tetragonal perovskite barium metatitanate(100) surface | DFT-r2SCAN | surface energy σ 1.18 J/m^2
Mg4CdTe5 (I-4), (121) surface | r2SCAN+rVV10 | surface energy σ 0.59 J/m^2
TbAg8Al4 (I4/mmm), (211) surface | DFT-r2SCAN (remark: perhaps lowered by a distortion) | surface energy σ 0.99 J/m^2
CaGdAl<sub>4</sub>(111) surface (F-43m, cubic) | DFT-r2SCAN | surface energy σ 1.08 J/m^2
Mg<sub>2</sub>HgSe<sub>3</sub>(13-3) surface (Cc, monoclinic) | DFT-r2SCAN | surface energy σ 0.42 J/m^2
Ba<sub>3</sub>AlO<sub>5</sub>(101) surface (I4/mcm, tetragonal) | DFT-r2SCAN | surface energy σ 0.64 J/m^2
Ca<sub>20</sub>Ge<sub>9</sub>Si<sub>3</sub>O<sub>44</sub>(011) surface (P1, triclinic) | DFT-r2SCAN | surface energy σ 0.87 J/m^2
Ga<sub>2</sub>AlSb<sub>3</sub>(100) surface (I-4m2, tetragonal) | DFT-r2SCAN | surface energy σ 0.60 J/m^2
N<sub>2</sub>S<sub>3</sub>O<sub>5</sub>(011) surface (P2<sub>1</sub>/c, monoclinic) | r2SCAN+rVV10 | surface energy σ 0.18 J/m^2
Cd<sub>8</sub>InAl<sub>7</sub>Sb<sub>8</sub>Te<sub>8</sub>(13-4) surface (P1, triclinic) | DFT-r2SCAN | surface energy σ 0.41 J/m^2
CuCdGaS<sub>3</sub>(110) surface (C222<sub>1</sub>, orthorhombic) | DFT-r2SCAN | surface energy σ 0.51 J/m^2
L10 PdZn (P4/mmm), (112) surface | r2SCAN+rVV10 | surface energy σ 1.88 J/m^2